Calculated properties

Formula	Symmetry	Case	Theory	Remark	Result
Hf2ZnN(11-20) surface	R-3m	9.6 Å thick film	r²SCAN	-	work function 3.40 eV
SiC	P3m1	-	r²SCAN	-	median optical transition energy 8.001 eV
LaRhPd2Al4	R-3m	neutral Al antisite on the Rh site, 32 atoms per supercell	HSEsol	-	DOS near EF (about ±0.4 eV) 0.365 states/eV per atom
Au2Ga5	-	film with its surfaces parallel to the (001) planes, thickness ≈ 10 Å, indices referred to the ordered cell	PBEsol	-	unit cell dimension a 6.886 Å; unit-cell edge length b 8.151 Å; avg. NN distance rNN 2.564 Å; thickness d from the bottommost to the topmost atom 8.065 Å
Pd8Al	I4/mmm	-	r²SCAN+D3(BJ)-ATM+SOC	-	DOS near EF (about ±0.2 eV) 1.027 states/eV per atom
NbVO5	Pnma	Mn incorporated on the vanadium sublattice, substitution level 1/4	PBEsol	-	total spin magnetic moment of the cell 2 μ_B; maximum atom-resolved spin moment 1.270 μ_B
K3Cl2I(11-20) surface	P-3m1	6.9 Å thick film	N12-SX	-	valence band maximum below the vacuum level 5.66 eV
MgFeIr2	P4/mmm	Ru incorporated on the Fe sublattice, substitution level 1/8	rev-vdW-DF2	-	DOS near EF (about ±0.4 eV) 0.911 states/eV per atom; spin polarisation of the electronic states near the Fermi level 2.57 %; total spin magnetic moment of the cell 0.753 μ_B; maximum atom-resolved spin moment 2.051 μ_B
InGaAl2Se6	Cm	-	r²SCAN+D3(BJ)	-	G_Hill 17.79 GPa; aggregate Young's modulus Y (VRH) 45.86 GPa; mixing energy relative to InAlSe3 and GaAlSe3 in the Cmc21 structure 4.904 meV per atom; polycrystalline Poisson's ratio ν (Hill average) 0.289
Ta2W2MoS10	Cm	atomically thin sheet, 2-layer stack	N12	-	calculated band gap Eg 0.00 eV
Ti8PdSi2Sb4	C2	neutral interstitial Ar atom, 30 atoms per supercell	r²SCAN	-	DOS near EF (about ±0.4 eV) 0.758 states/eV per atom
ScZrZn2	Cmcm	(010) surface, 9.3 Å film	LDA	-	work function 4.11 eV
SrPt2In3(110) surface	Cmcm	13.5 Å thick film	r²SCAN+SOC	doubtful: it includes the strain energy of another functional's geometry	surface energy per unit area 0.89 J/m²
Mo2CoNi	I4/mmm	-	PBEsol+SOC	-	DOS near EF (about ±0.2 eV) 0.843 states/eV per atom; maximum atom-resolved spin moment 0.576 μ_B; magnitude of the largest atomic orbital magnetic moment 0.033 μ_B
CrFe3Sb4	P-3m1	Bi substituting for Sb (next to 3 Cr and 3 Fe), 1 in 16	r²SCAN	doubtful: the run may have ended in a false, metastable or unconverged electronic or spin state	DOS near EF (about ±0.4 eV) 0.668 states/eV per atom; spin polarisation of the electronic states near the Fermi level -26.84 %; total spin magnetic moment of the cell 42.4 μ_B; maximum atom-resolved spin moment 3.442 μ_B
HgZnSn2Sb4	I-4	Fe substituting for Sn (site 2 of 2), 1 in 8	r²SCAN	-	substitutional energy 1.40 eV
Li3NbO4	I-43m	Sr substituting for Nb, 1 in 4	RS-DDH	-	calculated HOMO-LUMO energy gap ΔEHL 3.763 eV; total spin magnetic moment of the cell 3 μ_B; maximum atom-resolved spin moment 0.789 μ_B
Hg4Mg8Te7SSe4	P3m1	-	MACE-MPA-0 (machine-learned potential)	-	incompressibility 36 GPa
GaSi3C3N	Pm	neutral Ga monovacancy, 32-atom simulation cell, with respect to the elemental phases	r²SCAN+rVV10	doubtful: it includes the strain energy of another functional's geometry	ΔEf 5.86 eV
Ta2Co3Si(10-10) surface	P6_3/mmc	4.2 Å thick film	PBEsol	-	work function 4.29 eV
Ba2TiTaO6	Fm-3m	neutral Ti vacancy, 40-atom cell, from the pure elements	r²SCAN+SOC	-	ΔEf 5.15 eV
Pt2PdGe4	R-3m	-	r²SCAN	-	ΔHf -0.34 eV/atom
Ti2AlSn	P4/mmm	-	r²SCAN+D3(BJ)	-	DOS near EF (about ±0.4 eV) 0.655 states/eV per atom
Zr3GeO8	I-42m	Fe substituting for Ge, 1 in 4	r²SCAN	-	total spin magnetic moment of the cell 4 μ_B; maximum atom-resolved spin moment 3.181 μ_B
Ni2Cu2AlIn2	Amm2	-	PBEsol	-	ΔHf -0.11 eV/atom
PtCuZn3	C2/c	Au incorporated on the Cu sublattice, substitution level 1/6	r²SCAN	-	DOS near EF (about ±0.4 eV) 0.272 states/eV per atom
In4P3As	Pmm2	Ge incorporated on the As sublattice, substitution level 1/4	LDA	-	substitutional energy 1.24 eV
CaI2	R-3m	neutral I vacancy, 36-atom cell, I-rich	PBEsol+D3	doubtful: it includes the strain energy of another functional's geometry	ΔEf 4.84 eV
γ′-Ni3Al	Pm-3m	Mg substituting for Ni, 1 in 24	BEEF-vdW	-	DOS near EF (about ±0.4 eV) 0.960 states/eV per atom; spin polarisation of the electronic states near the Fermi level -20.71 %; total spin magnetic moment of the cell 3.644 μ_B; maximum atom-resolved spin moment 0.266 μ_B
CuCo2As2O8	P-1	Sb incorporated on the As sublattice, substitution level 1/8	r²SCAN	doubtful	substitutional energy 0.85 eV
TaNb3Ru	Cm	-	HSE06	-	DOS near EF (about ±0.4 eV) 0.549 states/eV per atom
Zr4IrGa(100) surface	I422	6.6 Å thick film	r²SCAN	-	avg. NN distance rNN 2.683 Å; distance between the top and bottom atomic planes of the slab 4.800 Å; separation of the closest pair of atoms 2.577 Å